With EAM (force field), we obtain for L10 AgPd a ΔE_mix vs. Fm3̄m Ag and Fm3̄m Pd of 76.51 meV per atom.